DFT results

When the (100) surface plane of orthorhombic TaIr5 in Cmmm, orthorhombic (thickness t = 3.9 Å) is calculated with r2SCAN+SOC, the DOS within ~0.2 eV of EF is 1.341 states/eV per atom.

When Ba2CaBiO6 in R-3 is calculated with HISS, the DOS within ~0.2 eV of EF is 0.678 states/eV per atom.

We ran HSE03 on a (110) film of Ru3Ir2NiAl2 (about 8 Å thick (on the ordered crystal's own axes), with Ga for the outermost Al) and found that its DOS within ~0.2 eV of EF is 0.824 states/eV per atom.

We ran GGA-PBEsol on the (110) surface plane of tetragonal Ir4Rh5 in I4/mmm, tetragonal (thickness t = 11.4 Å) and found that its DOS within ~0.2 eV of EF is 1.162 states/eV per atom.

When the (110) surface plane of tetragonal YScRuAg in P4mm, tetragonal (thickness t = 9.3 Å) is calculated with HSE12s+SOC (remark: doubtful), the DOS within ~0.2 eV of EF is 0.631 states/eV per atom.

We ran WC on a film, in (10-10) orientation, of Ca2Cu3 (roughly 11 Å in thickness, outermost Ca sites occupied by Sr) (remark: doubtful) and found that its DOS within ~0.2 eV of EF is 0.555 states/eV per atom.

When CaBSi in P-6m2 is calculated with HSE, the DOS within ~0.2 eV of EF is 0.270 states/eV per atom and the ⟨vF⟩ is 7.159 10⁵ m/s.

When the (110) surface plane of tetragonal Ti2NbCN2 in I4mm, tetragonal (thickness t = 6.4 Å) is calculated with HSE12+SOC (remark: doubtful), the DOS within ~0.2 eV of EF is 0.250 states/eV per atom.

We ran r²SCAN on a film, in (110) orientation, of Co4Cu (≈12-Å-thick layer, film plane {210} in the underlying cubic frame) and found that its DOS within ~0.2 eV of EF is 0.775 states/eV per atom, its degree of spin polarisation around EF is -64.52 % and its highest spin moment of any atom is 2.130 Bohr magnetons.

When the (110) surface plane of tetragonal TiTaMoAl in P4mm, tetragonal (thickness t = 6.9 Å) is calculated with HSE, the DOS within ~0.2 eV of EF is 0.597 states/eV per atom.

When the (100) surface plane of tetragonal Pt2AuGa2 in P4/mbm, tetragonal (thickness t = 14.8 Å) is calculated with MS-B86bl, the DOS within ~0.2 eV of EF is 0.254 states/eV per atom.

We ran mBEEF on an atomically thin sheet of monoclinic ScIBr in P21/m, monoclinic (number of layers: 2) (remark: doubtful: the cells may differ in a second way, such as a distortion that only some of them made, so their differences needn't come from the stated change) and found that its DOS within ~0.2 eV of EF is 0.751 states/eV per atom.